First-principles data

Task: estimate the transition-state theory on rev-vdW-DF2//r2SCAN+rVV10 (no better than guessing on published processes) result for the initial uptake of PH3 with no inhibitor on bare Si(100), with buckled dimers (p(2×2)) versus dried amorphous SiO2, with strained, exposed Si and 1.4 free OH per nm² (precursor at 10 Pa) (remark: this method missed its lab check on sticking probabilities; first steps on ideal surfaces, not a film's selectivity; one patch of a glass that a learned potential made; the limits are for a further step that takes 1 s or no time; the slab has a lower form; this approach missed its lab check on selectivity; uptake on bare Si may be too low).
Answer: lower limit of log10 of the uptake rate on bare Si over that on dried SiO2 (400 °C) 3.6, lower limit of log10 of the uptake rate on bare Si over that on dried SiO2 (500 °C) 1.5, lower limit of log10 of the uptake rate on bare Si over that on dried SiO2 (600 °C) -0.1, upper limit of log10 of the uptake rate on bare Si over that on dried SiO2 (400 °C) 8.5, upper limit of log10 of the uptake rate on bare Si over that on dried SiO2 (500 °C) 9.3 and upper limit of log10 of the uptake rate on bare Si over that on dried SiO2 (600 °C) 9.9